Simulation summary

r2SCAN gives a single H atom trapped in an O vacancy in low-density amorphous InGaZnO<sub>4</sub> (5.24 g cm⁻³) (charge state 0, H bonded to Ga (1.72 Å) and Zn (1.74 Å), closest O 2.48 Å away from H) (remark: a learned potential made the glass) a Bader charge of the hydrogen atom of -0.46 e.
r2SCAN gives a single H substituting for one O in amorphous Ga–Zn oxide of composition Ga:Zn = 1:5 (charge state 0, H bonded to two Zn atoms (1.59 and 1.88 Å), closest O 2.56 Å away from H) (remark: a learned potential made the glass) a Bader charge of the hydrogen atom of -0.42 e.
r2SCAN gives H_i defect in amorphous In-Ga-Zn oxide, cation ratio In:Ga:Zn = 5:1:6 (charge state 0, H bonded to two Zn atoms (1.67 and 1.73 Å), closest O 2.38 Å away from H) (remark: a learned potential made the glass) a Bader charge of the hydrogen atom of -0.20 e.